formula; space group; method; result
Ag2PbSnF8; No. 10; r²SCAN shifted to the HSE06 gap; "refractive index at 31° from [001] at a wavelength of 589 nm 1.67; n (E ∥ b, λ = 589 nm) 1.68; refractive index for 589 nm light polarised at an angle of 39° to the a-axis 1.70"
Cs2U3ReO12; No. 166; HSE06; largest absolute integrated magnetization in any U atomic sphere 0.89 μ_B
CsGaHP3O10; Pca21; r²SCAN shifted to the HSE06 gap; "zero-frequency electronic refractive index 1.55; high-frequency dielectric constant 2.41; n(589 nm) 1.56; birefringence in the long-wavelength limit 0.004; double refraction for 589 nm light 0.004; constringence 81"
Nb2RuB2; No. 71; r2SCAN; "maximum ρλ over the transport axes 13.6 ×10⁻¹⁶ Ω m²; spin polarisation of the current 4 %"
Y5NiIr4; P4/mmm; r2SCAN; "wavelength at the reflectance minimum 450 nm; reflectivity at the dip 32 %"
K3Tm(PO4)2; P21/m; r2SCAN; "stiffness matrix element C44 39.1 GPa; stiffness matrix element C55 34.6 GPa; stiffness matrix element C66 25.4 GPa; stiffness matrix element C15 2.3 GPa; stiffness matrix element C25 4.3 GPa; stiffness matrix element C35 6.2 GPa"
TlHg3F7; No. 12; HSE06; "computed minimum direct energy gap 3.38 eV; computed electronic band gap Eg with SOC included 3.10 eV; computed minimum direct band gap with spin-orbit coupling 3.36 eV"
AgAu7; No. 225; r2SCAN; bulk elastic modulus 148 GPa
Sc2TiAuN; No. 123; r2SCAN; "optical absorption per unit volume of a small spherical particle in water between 400 and 700 nm 17 μm²/μm³; optical absorption per unit volume of a small spherical particle in water between 700 and 1350 nm 5.8 μm²/μm³"
LaPdPtIn; No. 164; r2SCAN; "R(450 nm) 43 %; R(550 nm) 38 %; R(633 nm) 51 %; R(650 nm) 55 %"
HgIn2PaBr6; C2; r²SCAN+rVV10 shifted to the HSE06 gap; "refractive index na at 589 nm 0.37; refractive index at 589 nm normal to the ab plane 2.36; n (E ∥ b, λ = 589 nm) 2.43"
MgHfAuIn; No. 99; r2SCAN; "mean Bader atomic volume of magnesium 6.3 Å3; mean Bader atomic volume of hafnium 16.5 Å3; mean Bader atomic volume of gold 28.1 Å3; mean Bader atomic volume of indium 29.2 Å3"
TlLu(CO3)2; No. 15; r2SCAN; "electric field gradient Vzz at C 2.88 ×10²¹ V/m²; quadrupole asymmetry parameter for carbon 0.08"
Ca3Pd4Si2; No. 12; r2SCAN; E_form -0.77 eV per atom
C14H15Cl2HgN3; No. 2; r²SCAN+rVV10; "N 2p orbital occupancy per atom 3.3; mean energy of the filled nitrogen 2p states measured from the valence band edge -4.90 eV; H 1s orbital occupancy per atom 0.7; mean energy of the filled hydrogen 1s states measured from the valence band edge -6.17 eV; Hg 5d orbital occupancy per atom 9.9; mean energy of the filled mercury 5d states measured from the valence band edge -6.32 eV"
TiTa2V2B6; No. 65; r2SCAN; "R(450 nm) 47 %; R(550 nm) 49 %; R(633 nm) 53 %; R(650 nm) 54 %"